According to r2SCAN+rVV10, CsUTiSe5 in Pmma has a Cs 5p orbital occupancy per atom of 6.0, an occupied Cs 5p band center relative to the Fermi level of -8.29 eV, a U 6d orbital occupancy per atom of 2.5, a U 5f orbital occupancy per atom of 2.9, an occupied U 5f band center relative to the Fermi level of -0.79 eV and a Ti 3d orbital occupancy per atom of 2.7.
According to r2SCAN meta-GGA, SrCa2Pd8Pt in R-3m, rhombohedral has a Pd 4d orbital occupancy per atom of 9.4, an occupied Pd 4d band center relative to the Fermi level of -2.59 eV, a Pt 5d orbital occupancy per atom of 9.2 and an occupied Pt 5d band center relative to the Fermi level of -3.08 eV.
According to r2SCAN+rVV10, Ba2Cu2HfSe5 in C2/m, monoclinic has a Ba 5p orbital occupancy per atom of 6.0, a DOS-weighted average of E − E_VBM over occupied Ba 5p states of -13.30 eV, a Cu 3d orbital occupancy per atom of 9.7, a DOS-weighted average of E − E_VBM over occupied Cu 3d states of -2.30 eV, a Hf 5d orbital occupancy per atom of 2.7 and a Se 4p orbital occupancy per atom of 5.0.
According to r2SCAN meta-GGA, La3RhIrPtSn3 in P-6, hexagonal has a Sn 5p orbital occupancy per atom of 2.7 and an occupied Sn 5p band center relative to the Fermi level of -2.66 eV.
At the r2SCAN meta-GGA level, LaYInAl in F-43m, cubic shows a La 5d orbital occupancy per atom of 2.4, an occupied La 5d band center relative to the Fermi level of -2.10 eV, a La 4f orbital occupancy per atom of 0.2, an occupied La 4f band center relative to the Fermi level of -1.08 eV, an Y 4d orbital occupancy per atom of 1.9 and an occupied Y 4d band center relative to the Fermi level of -1.82 eV.
At the r2SCAN meta-GGA level, Y8RuPd2 in C2/m, monoclinic shows an Y 4d orbital occupancy per atom of 2.0, an occupied Y 4d band center relative to the Fermi level of -1.41 eV, a Ru 4d orbital occupancy per atom of 7.5, an occupied Ru 4d band center relative to the Fermi level of -1.87 eV, a Pd 4d orbital occupancy per atom of 9.2 and an occupied Pd 4d band center relative to the Fermi level of -3.38 eV.
At the r2SCAN meta-GGA level, YSc3Se2 in C2/m, monoclinic shows an Y 4d orbital occupancy per atom of 2.2, a Sc 3d orbital occupancy per atom of 1.9, an occupied Sc 3d band center relative to the Fermi level of -1.22 eV, a Se 4p orbital occupancy per atom of 4.7 and an occupied Se 4p band center relative to the Fermi level of -4.78 eV.
At the r2SCAN meta-GGA level, NaLiPd2F6 in R3, rhombohedral shows a Pd 4d orbital occupancy per atom of 8.3, a DOS-weighted average of E − E_VBM over occupied Pd 4d states of -1.65 eV, a F 2p orbital occupancy per atom of 5.7 and a DOS-weighted average of E − E_VBM over occupied F 2p states of -3.88 eV.